Computed values

Within r²SCAN, LaCu2InO5 (space group P-1) is found to have a total magnetic moment per atom of 0.04 μB/atom. Within r2SCAN+U+rVV10, In6Fe5NiO18 (space group No. 189) (remark: the magnetic order is undecided) is found to have a highest magnetic moment on any atom of 3.88 μB, a magnetisation μ_0M of 0.20 T and an energy by which FM order is favored over the best competing order of -171 meV per magnetic atom. Pt3P4 (space group R-3m) was studied in r2SCAN+rVV10, where its computed E_g equals 0.00 eV. Within derived from r2SCAN and from AFQMC on cohesion (with the RPA's size correction), calcite-type ScBO3 (space group R-3c) is found to have an AFQMC cohesive energy density of 0.696 eV/Å³. Within r2SCAN+DMFT at 600 K with a fixed double counting, paramagnetic, 2H-vanadium(IV) sulfide (double counting: fixed, bands: r2scan, kelvin: 600) is found to have a gap in the paramagnetic DMFT spectral function of 0.0 eV, a mass renormalisation factor within DMFT of 1.47, a γ_DMFT per f.u. of 10.8 mJ/(mol K²), a largest long-time local moment (z component, paramagnetic DMFT) of 0.44 μB and a largest instantaneous local magnetic moment along one axis from DMFT of 1.78 μB. Ga2Ru2MnGe (space group No. 99) was studied in r²SCAN, where its theoretical density equals 9.34 g/cc, its energy relative to the most stable decomposition products equals 113 meV atom⁻¹, its cohesive energy per atom equals 4.49 eV/atom and its N(E_F) equals 0.37 per eV per atom. ZrSc3Mg2ON5 (space group No. 6) was studied in r²SCAN, where its heat of formation equals -2.07 eV/atom. Within r²SCAN, La3RhSe2 (space group P-3m1) is found to have a total magnetic moment per atom of 0.00 μB/atom. Zn3Ba2Se5 (space group No. 139) was studied in r²SCAN, where its volume per atom equals 31.4 Å3/atom. Within PBEsol+DMFT at 600 K, paramagnetic, CaNb4O6 (space group P4/mmm) is found to have a mass renormalisation factor within DMFT of 1.13, a γ_DMFT per f.u. of 8.4 mJ/(mol K²), an instantaneous on-site magnetic moment m_inst (DMFT) of 1.54 μB, a long-lived local magnetic moment (DMFT) of 0.14 μB and a gap in the paramagnetic DMFT spectral function of 0.0 eV. Rh2CoLiF12 (space group No. 148) was studied in r2SCAN+U+rVV10, where its incompressibility equals 39 GPa. Within r²SCAN, Ta2NdRbO6 (space group No. 123) is found to have a heat of formation of -2.90 eV/atom. Within r²SCAN, RbN (space group No. 11) is found to have a theoretical density of 2.15 g/cc, an energy relative to the most stable decomposition products of 8 meV atom⁻¹, a cohesive energy per atom of 2.90 eV/atom and a N(E_F) of 0.62 per eV per atom. Within r²SCAN, Fe6InSn (space group P-6m2) is found to have a G of 47 GPa and a tensile modulus of 124 GPa. Be3MgO4 (space group No. 29) was studied in HSE, where its HSE06 Young's modulus equals 305 GPa, its shear modulus (HSE06) equals 123 GPa, its Heyd–Scuseria–Ernzerhof (HSE06) bulk modulus B equals 194 GPa and its specific modulus of elasticity equals 98.3 GPa cm³/g. Within r²SCAN, rhombohedral LaAlO3 (space group R-3c) is found to have a heat of formation of -3.62 eV/atom. When it is measured, the formation enthalpy is -3588 kJ/mol for La2Al2O6 (298 K). GaNb3N6 (space group Cmc21) was studied in r²SCAN, where its heat of formation equals -0.86 eV/atom. Within r2SCAN+rVV10, ordered Hg0.5Cd0.5O (space group No. 14) is found to have a total magnetic moment per atom of 0.00 μB/atom. antimony(III) sulfide (Sb2S3) (space group No. 36) was studied in r2SCAN+rVV10, where its total magnetic moment per atom equals 0.00 μB/atom. Ni3SiO5 (space group R-3m) was studied in r2SCAN+U, where its computed E_g equals 3.25 eV. CrTi15C8 (space group No. 160) was studied in GGA-PBEsol, where its incompressibility equals 146 GPa. Within r2SCAN+U+rVV10, MnCs2Cl6 (space group No. 225) is found to have a highest magnetic moment on any atom of 3.17 μB, a magnetisation μ_0M of 0.00 T and an energy by which FM order is favored over the best competing order of -2 meV per magnetic atom. Within r²SCAN, Ga2Cu2O5 (space group No. 36) is found to have a total magnetic moment per atom of 0.00 μB/atom. BiGa3O6 (space group Pbca) was studied in r2SCAN+rVV10, where its volume per atom equals 11.9 Å3/atom.